At the HISS level, defect complex V_O + 2 H near the heterointerface of an amorphous HfO2 film on amorphous In3GaZn2O8 (0.0 Å into the amorphous HfO2 from interface 2) (remark: one site in one model; includes a wider rearrangement of the stack; a lower structure may be missing; the passivant doesn't stay bonded at the defect; a nearby site is lower; a lower state of another sort isn't counted; not checked against measurements) shows a passivation reaction energy (negative if exothermic) exchanging atoms with H2 molecules (Fermi level at mid-gap of amorphous In3GaZn2O8) of -3.16 eV.
According to HISS, H-decorated O vacancy near the interface of amorphous Al2O3 on amorphous InGaZnO4 (1.6 Å into the amorphous InGaZnO4 from interface 2) (remark: one site in one model; includes a wider rearrangement of the stack; a lower structure may be missing; the passivant doesn't stay bonded at the defect; an unsure charge correction; its depth differs with its charge; not checked against measurements) has a passivation reaction energy (negative if exothermic) exchanging atoms with H2 molecules (Fermi level at mid-gap of amorphous InGaZnO4) of -1.77 eV.
According to r²SCAN, an O vacancy with added 2 H near the interface of amorphous HfO2 on amorphous InGa3Zn2O8 (1.0 Å into the amorphous HfO2 from interface 1) (remark: one site in one model; includes a wider rearrangement of the stack; a lower structure may be missing; the passivant doesn't stay bonded at the defect; not checked against measurements) has a passivation reaction energy (negative if exothermic) exchanging atoms with H2 molecules (Fermi level at mid-gap of amorphous InGa3Zn2O8) of -2.49 eV.
According to HISS, an O vacancy plus 2 H near the a-SiO2/a-InGaZnO4 heterointerface, model 2 (1.2 Å into the amorphous InGaZnO4 from interface 1) (remark: one site in one model; the defect moves or rebonds away from this site; a nearby site is lower; a lower structure may be missing; the passivant doesn't stay bonded at the defect; an unsure charge correction; not checked against measurements) has a passivation reaction energy (negative if exothermic) exchanging atoms with H2 molecules (Fermi level at mid-gap of amorphous InGaZnO4) of -3.92 eV.
According to HSE06, O vacancy decorated with 2 H atoms near the (001) interface of monoclinic HfO2 on amorphous SiO2 (0.5 Å into the monoclinic HfO2 from interface 2) (remark: one site in one model; includes a wider rearrangement of the stack; a nearby site is lower; a lower state of another sort isn't counted; not checked against measurements) has a passivation reaction energy (negative if exothermic) exchanging atoms with H2 molecules (Fermi level at mid-gap of monoclinic HfO2) of -1.36 eV.
According to HSE06, H-decorated O vacancy near the interface of amorphous Al2O3 on amorphous InGa3Zn2O8 (2.0 Å into the amorphous Al2O3 from interface 1) (remark: one site in one model; includes a wider rearrangement of the stack; an unsure charge correction; a lower structure may be missing; the passivant doesn't stay bonded at the defect; not checked against measurements) has a passivation reaction energy (negative if exothermic) exchanging atoms with H2 molecules (Fermi level at mid-gap of amorphous InGa3Zn2O8) of -2.70 eV.
At the HISS level, a Si dangling bond (backed by two Si and one O) with added H near the interface of SiO2 on Si(001) (model 3) (0.8 Å into the Si from interface 2) (remark: one site in one model; a lower structure may be missing; the same calculation in HSE06 missed its lab check) shows a passivation reaction energy (negative if exothermic) exchanging atoms with H2 molecules (Fermi level at mid-gap of Si) of -1.14 eV.
At the HSE06 level, N substituting for O, with H added, near the a-HfO2/a-InGaZn4O7 interface (6.7 Å into the amorphous InGaZn4O7 from interface 1) (remark: one site in one model; includes a wider rearrangement of the stack; the passivant doesn't stay bonded at the defect; its depth differs with its charge; not checked against measurements) shows a passivation reaction energy (negative if exothermic) exchanging atoms with H2 molecules (Fermi level at mid-gap of amorphous InGaZn4O7) of -1.84 eV.
At the HISS level, defect complex V_O + 2 H near the heterointerface of an amorphous HfO2 film on amorphous In2O3 (1.3 Å into the amorphous In2O3 from interface 1) (remark: one site in one model; a nearby site is lower; a lower state of another sort isn't counted; a lower structure may be missing; the passivant doesn't stay bonded at the defect; not checked against measurements) shows a passivation reaction energy (negative if exothermic) exchanging atoms with H2 molecules (Fermi level at mid-gap of amorphous In2O3) of -3.15 eV.
At the HISS level, H-decorated O vacancy near the interface of amorphous Al2O3 on amorphous InGaZn4O7 (6.4 Å into the amorphous InGaZn4O7 from interface 1) (remark: one site in one model; a lower structure may be missing; the passivant doesn't stay bonded at the defect; includes a wider rearrangement of the stack; not checked against measurements) shows a passivation reaction energy (negative if exothermic) exchanging atoms with H2 molecules (Fermi level at mid-gap of amorphous InGaZn4O7) of -1.98 eV.
At the HISS level, a Si dangling bond (backed by three Si) with added H near the interface of Al2O3 on Si(001) (0.6 Å into the Si from interface 2, the lower (001) face of Si against Al2O3) (remark: one site in one model; a lower structure may be missing; the same calculation in HSE06 missed its lab check) shows a passivation reaction energy (negative if exothermic) exchanging atoms with H2 molecules (Fermi level at mid-gap of Si) of -1.27 eV.
At the HSE06 level, near-interface Fe_In after H addition in a stack of amorphous Al2O3 on (001)-oriented bixbyite In2O3 (3.7 Å into the bixbyite In2O3 from interface 1) (remark: one site in one model; not checked against measurements) shows a passivation reaction energy (negative if exothermic) exchanging atoms with H2 molecules (Fermi level at mid-gap of bixbyite In2O3) of -1.56 eV.